First-principles data

r2SCAN+rVV10 gives wurtzite GaN alloyed with Dy at 33.3% of the cation sites (fully relaxed Ga32Dy16N48 supercell, one special quasi-random structure) a (Z*11 + Z*22)/2 of Ga, mean, with axis 3 along c of 2.73 e, a mean transverse (Born) effective charge Z*T of Ga for displacement and polarization along c of 2.80 e, a (Z*11 + Z*22)/2 of Dy, mean, with axis 3 along c of 3.10 e, a mean transverse (Born) effective charge Z*T of Dy for displacement and polarization along c of 3.39 e, a (Z*11 + Z*22)/2 of N, mean, with axis 3 along c of -2.85 e and a mean transverse (Born) effective charge Z*T of N for displacement and polarization along c of -2.99 e.
r2SCAN+rVV10 predicts that polar orthorhombic Hf0.5Zr0.5O2 (space group Pca2_1) with 12.5% of the cations replaced by Ga and 12.5% by Nb (fully relaxed Hf12Zr12Ga4Nb4O64 supercell, one special quasi-random structure) has an average Z*_Born(Ga) of 3.60 e, an average Z*_Born(Hf) of 5.29 e, an average Z*_Born(Zr) of 5.35 e, an average Z*_Born(Nb) of 6.16 e and an average Z*_Born(O) of -2.61 e.
r2SCAN+rVV10 gives gallium-doped Hf0.5Zr0.5O2 in the polar Pca2_1 phase, Ga on 6.25% of cation sites with compensating V_O on 1.56% of O sites ((111) film, in-plane biaxial strain -1%, a single quasi-random Hf15Zr15Ga2O63 configuration) an average Z*_Born(Ga) of 3.49 e, an average Z*_Born(Hf) of 5.21 e, an average Z*_Born(Zr) of 5.30 e and an average Z*_Born(O) of -2.61 e.
r2SCAN+rVV10 predicts that wurtzite GaN with Gd on 33.3% of the cation sites ((0001) film at +2% biaxial strain, one quasi-random Ga32Gd16N48 cell) has a (Z*11 + Z*22)/2 of Ga, mean, with axis 3 along c of 2.76 e, a mean transverse (Born) effective charge Z*T of Ga for displacement and polarization along c of 2.80 e, a (Z*11 + Z*22)/2 of Gd, mean, with axis 3 along c of 3.17 e, a mean transverse (Born) effective charge Z*T of Gd for displacement and polarization along c of 3.55 e, a (Z*11 + Z*22)/2 of N, mean, with axis 3 along c of -2.90 e and a mean transverse (Born) effective charge Z*T of N for displacement and polarization along c of -3.05 e.
r2SCAN+rVV10 predicts that gallium-doped ZrO2 in the polar Pca2_1 phase, Ga on 6.25% of cation sites with compensating V_O on 1.56% of O sites ((001) film, in-plane biaxial strain +2%, a single quasi-random Zr30Ga2O63 configuration) has an average Z*_Born(Ga) of 3.46 e, an average Z*_Born(Zr) of 5.33 e and an average Z*_Born(O) of -2.65 e.
r2SCAN+rVV10 predicts that GaN (wurtzite), Mg content 16.7% and Ti content 16.7% of cation sites ((0001) film, in-plane biaxial strain -2%, a single quasi-random Ga32Mg8Ti8N48 configuration) has a (Z*11 + Z*22)/2 of Ga, mean, with axis 3 along c of 2.70 e, a mean transverse (Born) effective charge Z*T of Ga for displacement and polarization along c of 2.83 e, a (Z*11 + Z*22)/2 of Mg, mean, with axis 3 along c of 1.90 e, a mean transverse (Born) effective charge Z*T of Mg for displacement and polarization along c of 2.06 e, a (Z*11 + Z*22)/2 of Ti, mean, with axis 3 along c of 3.54 e and a mean transverse (Born) effective charge Z*T of Ti for displacement and polarization along c of 3.71 e.
r2SCAN+rVV10 gives wurtzite GaN with Ca on 12.5% of the cation sites and Hf on 12.5% of the cation sites (stress-free, one quasi-random Ga36Ca6Hf6N48 cell) a (Z*11 + Z*22)/2 of Ga, mean, with axis 3 along c of 2.70 e, a mean transverse (Born) effective charge Z*T of Ga for displacement and polarization along c of 2.80 e, a (Z*11 + Z*22)/2 of Hf, mean, with axis 3 along c of 3.46 e, a mean transverse (Born) effective charge Z*T of Hf for displacement and polarization along c of 3.93 e, a (Z*11 + Z*22)/2 of Ca, mean, with axis 3 along c of 2.16 e and a mean transverse (Born) effective charge Z*T of Ca for displacement and polarization along c of 2.26 e.
r2SCAN+rVV10 gives wurtzite Ga0.75Sc0.25N with B on 2.08% of the cation sites (stress-free, one quasi-random Ga35Sc12BN48 cell) a (Z*11 + Z*22)/2 of Ga, mean, with axis 3 along c of 2.68 e, a mean transverse (Born) effective charge Z*T of Ga for displacement and polarization along c of 2.79 e, a (Z*11 + Z*22)/2 of Sc, mean, with axis 3 along c of 3.04 e, a mean transverse (Born) effective charge Z*T of Sc for displacement and polarization along c of 3.31 e, a (Z*11 + Z*22)/2 of B, mean, with axis 3 along c of 2.58 e and a mean transverse (Born) effective charge Z*T of B for displacement and polarization along c of 2.48 e.
r2SCAN+rVV10 predicts that wurtzite Ga0.75Sc0.25N with Y on 2.08% of the cation sites (stress-free, one quasi-random Ga35Sc12YN48 cell) has a (Z*11 + Z*22)/2 of Ga, mean, with axis 3 along c of 2.70 e, a mean transverse (Born) effective charge Z*T of Ga for displacement and polarization along c of 2.79 e, a (Z*11 + Z*22)/2 of Sc, mean, with axis 3 along c of 3.02 e, a mean transverse (Born) effective charge Z*T of Sc for displacement and polarization along c of 3.31 e, a (Z*11 + Z*22)/2 of Y, mean, with axis 3 along c of 3.25 e and a mean transverse (Born) effective charge Z*T of Y for displacement and polarization along c of 3.46 e.
r2SCAN+rVV10 predicts that GaN (wurtzite), Zn content 16.7% and Si content 16.7% of cation sites (fully relaxed Ga32Zn8Si8N48 supercell, one special quasi-random structure) has a (Z*11 + Z*22)/2 of Ga, mean, with axis 3 along c of 2.66 e, a mean transverse (Born) effective charge Z*T of Ga for displacement and polarization along c of 2.79 e, a (Z*11 + Z*22)/2 of Zn, mean, with axis 3 along c of 1.88 e, a mean transverse (Born) effective charge Z*T of Zn for displacement and polarization along c of 2.00 e, a (Z*11 + Z*22)/2 of Si, mean, with axis 3 along c of 3.18 e and a mean transverse (Born) effective charge Z*T of Si for displacement and polarization along c of 3.27 e.
r2SCAN+rVV10 gives w-GaN with 50% Sc on the cation sublattice, ordered as complete columns parallel to c (no external stress, supercell composition Ga24Sc24N48) a (Z*11 + Z*22)/2 of Ga, mean, with axis 3 along c of 2.78 e, a mean transverse (Born) effective charge Z*T of Ga for displacement and polarization along c of 2.78 e, a (Z*11 + Z*22)/2 of Sc, mean, with axis 3 along c of 3.07 e, a mean transverse (Born) effective charge Z*T of Sc for displacement and polarization along c of 3.30 e, a (Z*11 + Z*22)/2 of N, mean, with axis 3 along c of -2.93 e and a mean transverse (Born) effective charge Z*T of N for displacement and polarization along c of -3.04 e.
r2SCAN+rVV10 gives wurtzite GaN with Mg on 8.33% of the cation sites and Ti on 8.33% of the cation sites ((0001) film at -2% biaxial strain, one quasi-random Ga40Mg4Ti4N48 cell) a (Z*11 + Z*22)/2 of Ga, mean, with axis 3 along c of 2.64 e, a mean transverse (Born) effective charge Z*T of Ga for displacement and polarization along c of 2.80 e, a (Z*11 + Z*22)/2 of Mg, mean, with axis 3 along c of 1.86 e, a mean transverse (Born) effective charge Z*T of Mg for displacement and polarization along c of 2.10 e, a (Z*11 + Z*22)/2 of Ti, mean, with axis 3 along c of 3.52 e and a mean transverse (Born) effective charge Z*T of Ti for displacement and polarization along c of 3.79 e.